NH adsorbed on Mo(110) precovered with 7.1 NH per nm², 1.12 nm² cell | rev-vdW-DF2 (remark: this method missed its lab check on clean surfaces; the layer rearranges into a higher form than its reference, and a lower one may exist; the layer has a lower arrangement that the search missed; the search may have missed a lower arrangement of the layer) | formation energy (against NH3(g) and H2(g)) -1.02 eV | change in adsorption energy from the clean surface (positive if weaker) 0.43 eV
HCl/m-ZrO2(-111) at a coverage of 6.8 HCl per nm², starting from the clean surface, removal of one surface atom as H2O(g), 1.33 nm² cell | RPBE//r2SCAN+rVV10 (remark: not checked against measurements; a rebuilt layer, which a real surface needn't reach; an upper bound) | removal energy (at the easiest site found, with any ligands taken from the surface) 0.70 eV
(0001)-oriented crystalline SiO2 (α-quartz) with 9.7 geminal surface hydroxyls per nm², Cl atom (bonded to Al; accepting an H bond from O) of intact adsorbed AlMe2Cl, coverage 0.70 per nm² | r2SCAN ΔSCF on r2SCAN+rVV10 geometries (remark: not checked against measurements) | core-level Cl 2p3/2 binding-energy shift (relative to Cl bonded to Al in gaseous AlMe2Cl) -1.09 eV | initial-state part of the Cl 2p3/2 shift (relative to Cl bonded to Al in gaseous AlMe2Cl) -0.22 eV | final-state (screening) part of the Cl 2p3/2 shift (relative to Cl bonded to Al in gaseous AlMe2Cl) -0.87 eV
zinc-blende GaP (F-43m), Mn on Ga's site, in its lowest form at each charge | HSE06 (remark: it may have changed its form; not checked against measurements) | transition level above the valence band top at -1% strain under uniaxial stress along [110] in the most favourable orientation (0/-1) 0.227 eV
sapphire (Al2O3), V_Al–C_Al pair, charge -1, spin 1/2, about C1 symmetry, nucleus: C with 3 O at 1.28 to 1.29 Å, part of the defect, 2.88 Å from the atom with the most spin | HSE06 | isotropic ¹³C hyperfine coupling a 0.00 MHz | axial ¹³C hyperfine coupling b (A∥ = a + 2b) 0.69 MHz | net spin on the atom (in its Voronoi cell) 0.000 electrons
glassy Y2Si2O7, reaction Si-O + H2O → Si-OH + H-O of one molecule with one Si-O bond, at one 1.57 Å bond picked for a low transition state, with the attacked Si bonded to 4 O, and the leaving O to 1 Si and 1 Y at an angle of 139° to the bond, in the product | r2SCAN+rVV10 (remark: a learned potential made the glass; other bonds change too; the attacked bond doesn't fully break) | Bader charge of the attacked Si 3.24 e | Bader charge of the leaving O -1.50 e | Bader charge of the molecule's O -1.48 e | Bader charge of the transferred H 0.66 e
Ta2N (P-31m, no. 162), Cl diffusing interstitially, at rest Cl takes a site of N and pushes that atom out, in the slowest direction, along [001] | PBEsol + harmonic transition-state theory on rescaled r2SCAN geometries and vibrations (remark: not checked against measurements; the lowest interstitial has a host atom off its site, which may take a high barrier to reach; the small cell strains the saddle, raising its energy; most of the impurity would be trapped at vacancies, so a measured diffusivity would be lower; reaching this path from the most stable site may cost more) | log10 of the diffusivity in m²/s (100 °C) -36.9 | log10 of the diffusivity in m²/s (400 °C) -23.4 | log10 of the diffusivity in m²/s (800 °C) -17.1 | activation energy of diffusion (Arrhenius slope at 400 °C) 2.24 eV | log10 of the diffusion prefactor D0 in m²/s (400 °C) -6.6
isolated neutral Rb–Ag diatomic system, lowest electronic state found, relative to the separate atoms | scalar-relativistic PBE0 (remark: not checked against measurements) | interaction energy (0.3 Å apart) 10399.9 eV | interaction energy (0.35 Å apart) 7062.2 eV | interaction energy (0.4 Å apart) 5011.7 eV | interaction energy (0.45 Å apart) 3524.8 eV | interaction energy (0.5 Å apart) 2542.0 eV | interaction energy (0.6 Å apart) 1436.3 eV
beta-Ga2O3 (C2/m), K on Ga's site, in its lowest form at each charge | HSE06 (remark: not checked against measurements) | relaxation volume (charge -2, Fermi level at the valence band top) 18.3 Å³ | relaxation volume (charge -2, Fermi level at the conduction band bottom) 3.5 Å³ | slope of the formation energy with tensile biaxial strain in the (001) plane (charge -2, Fermi level at the valence band top) -329 meV/% | slope of the formation energy with tensile strain under uniaxial stress along [100] (charge -2, Fermi level at the valence band top) -64 meV/%
MgO (Fm-3m, no. 225), (211)-oriented surface, 15.4 Å slab, relaxed in the 1×1 cell, cut between atomic planes 0.86 Å apart, with Mg and O outermost on both sides | r²SCAN (remark: may be a surface state) | depth of the highest filled level below the vacuum level 3.28 eV
Cu2O(100) with 5.6 bridging OH per nm² (a model of copper's native oxide), carrying the product of O-H* + MoCl5 → O-MoCl4* + HCl, reaction MoCl4* + H2 → MoHCl3* + HCl, 1.43 nm² cell | r2SCAN+rVV10 | length of the new Mo-H bond in the product 1.69 Å
CH2CH* → C2H2* + H* on the Al-terminated θ-CuAl2(001) surface | optB88-vdW//rev-vdW-DF2 (remark: not checked against measurements) | reaction energy (each species adsorbed separately) 0.81 eV
Al(N(CH3)2)F adsorbed on Al/Co-terminated CoAl(110) | rev-vdW-DF2 | shortest bond from adsorbate Al to surface Co 2.45 Å | shortest bond from adsorbate Al to surface Al 2.66 Å | shortest bond from adsorbate N to surface Al 2.07 Å | Al-N bond length within the adsorbate 1.93 Å | C-N bond length within the adsorbate 1.48 Å | Al-F bond length within the adsorbate 1.68 Å
an O vacancy with added N near the interface of amorphous Al2O3 on bixbyite In2O3(001), 5.2 Å into the amorphous Al2O3 from interface 1 | r²SCAN (remark: one site in one model; not checked against measurements) | binding energy (positive if bound) relative to a free N atom (charge 0 before and after) 6.72 eV
the reaction WF2* + H* → WF* + HF* on W(110) | rev-vdW-DF2 (remark: this method puts whole depositions too far uphill) | reaction energy (each species adsorbed separately) 1.84 eV
gaseous NSi2H6⁻, singlet, anion of: disilylaminyl radical | ωB97X-D3(BJ) | Hirshfeld charge on each SiH3 group -0.19 e | Hirshfeld charge on the N atom -0.62 e
the aqueous cleavage of the Ge-Ge bond of GeH2(OH)-GeH3 (a cluster model of germanium) by HF2⁻, 3 further explicit waters, etchant at 1 mol/L, direct path with no adduct | LC-ωPBE-D3(BJ)/SMD//B3LYP-D4 (remark: this method missed its lab check) | Gibbs energy of the reactant complex relative to the separated reactants (25 °C) 25.0 kJ/mol | Gibbs energy of the intermediate relative to the separated reactants (with the bond broken and a new group on the center, 25 °C) 136.7 kJ/mol | Gibbs energy of the second transition state relative to the separated reactants (H transfer, 25 °C) 135.8 kJ/mol | Gibbs energy of the product complex relative to the separated reactants (25 °C) 9.8 kJ/mol
B-substituted wurtzite GaN (4.17% cation-site substitution), (0001) film at +1% biaxial strain, one quasi-random Ga46B2N48 cell | PBEsol (remark: not checked against measurements) | electromechanical coupling kt² 1.8 %
transition structure for gas-phase silyl-group transfer between AlH(CH3)2 and Si2Cl6 to form AlH(SiCl3)(CH3) and SiCl3CH3, singlet path | ωB97X-D3(BJ) | Al-C distance (breaking bond) 2.09 Å | Al-C Mayer bond order (breaking bond) 0.61 | Si-Si distance (breaking bond) 2.36 Å | Si-Si Mayer bond order (breaking bond) 0.87 | Al-Si distance (forming bond) 3.30 Å | Al-Si Mayer bond order (forming bond) 0.00
gaseous Zn(C2H5)F | PBE0-D3(BJ) | dipole moment 3.00 D | HOMO energy -8.14 eV | theoretical HOMO-LUMO gap 7.43 eV | zero-point energy 175.4 kJ/mol | standard entropy at 298 K 320 J/(mol K)
polar orthorhombic (Pca21) Hf0.5Zr0.5O2 with N on 9.38% of the anion sites and compensating vacancies on 4.69% of the O sites, stress-free, one quasi-random Hf16Zr16O55N6 cell | LDA (remark: not checked against measurements; the polar phase is strongly distorted; a more distorted form of the stress-free polar phase is lower) | mean optical permittivity 5.64
AlN(10-10), with one F on each top Al and one H on each top N, after adsorbing 6.5 HF per nm², 0.93 nm² cell | r2SCAN+rVV10 (remark: a rebuilt layer, which a real surface needn't reach; from a provisional projection) | mean ICOHP of the intact back bonds to N before the modification (surface Al bonded to 1 F of the added atoms) -5.57 eV | mean ICOHP of the intact back bonds to N after the modification (surface Al bonded to 1 F of the added atoms) -5.61 eV
Hf0.5Zr0.5O2:Sc (6.25 cat%) in the monoclinic P21/c phase with compensating V_O on 1.56% of sites, clamped to the polar phase's (111) plane at 0% biaxial strain, in its own lowest orientation, one quasi-random Hf15Zr15Sc2O63 cell | r²SCAN (remark: not checked against measurements; the monoclinic phase is strongly distorted) | energy relative to the polar Pca21 film 25.0 meV per formula unit
reaction TiCpCl3* → TiCl3* + (Cp)* on Si-terminated C54-TiSi2(111) precovered with 8.8 Cl per nm², 1.36 nm² cell | r2SCAN+rVV10//rev-vdW-DF2 (remark: the same calculation in rev-vdW-DF2 missed its lab check on clean surfaces' barriers; the surface itself rearranges; counts from the reactant's rearranged layer; the top may be too high, as its layer is in a higher form than the reactant's; the search may have missed a lower arrangement of the layer; may include a further rebuilding of the surface; a lower path may have been missed; only an estimate, as no saddle converged) | energy of the transition state relative to the gas-phase reactant 3.46 eV